Calculated properties

Calculations on the etch step *In + *PH2 + HCl(g) → *In-Cl + PH3(g) (HCl turning PH2 into PH3; once the site has reacted with 2 HCl) on clean InP(110) slab (1.47 nm² cell) with transition-state theory on ωB97M-V//r2SCAN+rVV10 (remark: not checked against measurements; a higher saddle may lie on the way; the barrier may be largely the molecule's release from another site; the reference surface relaxed to a lower form) yield a log10 r (r in s⁻¹ per free site) from the gas phase at 1 Torr, 25 °C of -0.3, a log10 r (r in s⁻¹ per free site) from the gas phase at 1 Torr, 250 °C of 0.6, a log10 r (r in s⁻¹ per free site) from the gas phase at 1 Torr, 600 °C of 1.3, a base-10 logarithm of the forward rate constant in s⁻¹ at 25 °C, with the adsorbed state as the initial state of 2.1, a base-10 logarithm of the forward rate constant in s⁻¹ at 250 °C, with the adsorbed state as the initial state of 6.9 and a base-10 logarithm of the forward rate constant in s⁻¹ at 600 °C, with the adsorbed state as the initial state of 9.4.

Calculations on SiCl(CH$_3$)$_2$_ads on cobalt (0001) with rev-vdW-DF2 (remark: this method missed its lab check; some starts fell apart, so it may be short-lived) yield a formation energy relative to CH$_4$(g), SiH$_4$(g), HCl(g) and H$_2$(g) of -1.64 eV.

With PBEsol on r2SCAN geometries, we obtain for an Ti atom inserted into amorphous Ta$_{50}$Si$_{20}$N$_{30}$ (relaxed from the largest voids, mean over sites) (remark: not checked against measurements; a learned potential made the glass) a formation energy with μ_Ti = E(bulk Ti) of -1.21 eV.

With r2SCAN+rVV10 with PBEsol's Born charges and ε∞, we obtain for Si-substituted anatase TiO$_2$ (1 Si on Ti sites per 16 formula units) (stress-free, space group P-4m2, the ideal anatase cell's axes a ≤ b, single domain at 0 K and fixed strain) (remark: this method missed its lab check) a mean static dielectric constant ε$_0$ of 41.9, an ε$_a$(0) of 50.0, a static dielectric constant along b of 50.0 and a static ε$_r$ along c of 25.6.

Calculations on the reaction AlH2I* → AlHI* + H* on Al-terminated Al3Ta(110) with rev-vdW-DF2 (remark: this method puts whole depositions too far uphill) yield a reaction energy with each species adsorbed separately of 0.71 eV.

Calculations on a free-standing (110) film of 6 cation layers cut from tetragonal (P42/nmc) HfO2 (indexed on a 3.6 × 3.6 × 5.2 Å cell, with 3 H2O taken up on each face per 26 Å² cell) with r2SCAN+rVV10 (remark: not checked against measurements; some molecules are loosely bound and turn easily; sensitive to the arrangement of H; the k-mesh can miss a band edge) yield an ionization energy averaged over both surfaces of 5.97 eV, an E$_{ea}$ averaged over the two sides of 0.88 eV and a calculated energy gap (counting any surface states) of 5.1 eV.

Calculations on the reaction OH* + PhCOOH → C7H5O2* + H2O (PhCOOH = benzoic acid) on amorphous SiO2 with 4.1 OH per nm² (1.45 nm² cell) with ωB97M-V//r2SCAN+rVV10 (remark: r2SCAN+rVV10 missed its lab check on barriers; an unconfirmed saddle; one patch of a glass that a learned potential made; the slab has a lower form) yield a transition-state energy relative to the adsorbed state of 1.17 eV and an apparent barrier (transition state vs. separated reactants) of -0.25 eV.

With r2SCAN, we obtain for N on O's site in amorphous In-Zn oxide (In:Zn = 1:2) (at an O site originally bonded to Zn at 2.02 Å, Zn at 2.04 Å, In at 2.09 Å, In at 2.16 Å, Fermi level at the conduction band minimum, against ½N2 and ½O2) (remark: a learned potential made the glass; not checked against measurements, and a related check on crystals missed; one site in one model) an E$_{form}$, charge state +1 of 5.14 eV.